Calculated properties

Q: What does HSE06-D3//r²SCAN+rVV10 give for MoOCl4 adsorbed on amorphous SiO2 with 4.1 Si-CH3 per nm² (coverage 0.69 per nm², intact) (remark: not checked against measurements; one small patch, and a learned potential made the glass)?
A: The adsorption energy, negative when adsorption is favourable is -0.75 eV.

Q: What does vdW-DF2 give for atomic Cl adsorbed on H-covered Ru(0001) (1 ML H in fcc sites) (adsorbate loading of 0.99 per nm²) (remark: not checked against measurements)?
A: The adsorption energy, negative when adsorption is favourable is -1.82 eV and the adsorption energy with respect to 1/2 Cl2(g) is -0.68 eV.

Q: What does RPBE//rev-vdW-DF2 give for Zn(C2H5)(acac)(ads) on Mo(110) (acac: acetylacetonate) (remark: the same calculation in rev-vdW-DF2 missed its lab check; some starts fell apart, so it may be short-lived)?
A: The surface binding energy of the adsorbate, Eb (negative if bound) is -1.17 eV and the formation energy ΔEf with respect to solid zinc and gaseous CH4, H2O and H2 is 6.62 eV.

Q: What does r²SCAN+rVV10 give for SiMe3Cl adsorbed on fluorinated monoclinic HfO2(001), with 7.6 bridging F per nm² (coverage 0.95 per nm², intact) (remark: not checked against measurements; one of several forms of this termination; the surface is metastable, as it has a lower form; at best metastable, as a reacted form is lower in r2SCAN+rVV10)?
A: The adsorption energy, negative when adsorption is favourable is -0.83 eV.

Task: estimate the ωB97M-V//r²SCAN+rVV10 result for PCl3 adsorbed on bare anatase TiO2(101) (coverage 0.86 per nm², intact) (remark: not checked against measurements; at best metastable, as a reacted form is lower in r2SCAN+rVV10).
Answer: adsorption energy, negative when adsorption is favourable -0.77 eV

Q: What does rev-vdW-DF2//r²SCAN+rVV10 give for MoO2Cl2 adsorbed on 4H-SiC(0001), with one H on each top Si atom (coverage 1.02 per nm², intact) (remark: not checked against measurements)?
A: The adsorption energy, negative when adsorption is favourable is -0.28 eV.

Q: What does r²SCAN+rVV10 give for H2S adsorbed on hydroxylated α-Al2O3(0001), with 15.3 bridging OH per nm² (coverage 0.73 per nm², intact) (remark: not checked against measurements)?
A: The adsorption energy, negative when adsorption is favourable is -0.44 eV.

Q: What does r²SCAN+rVV10 give for SiMe3(NEt2) adsorbed on β-Si3N4(0001) with 6.0 F and 6.0 NH per nm² (molecularly adsorbed at 0.67 per nm²) (remark: not checked against measurements)?
A: The adsorption energy, negative when adsorption is favourable is -0.59 eV.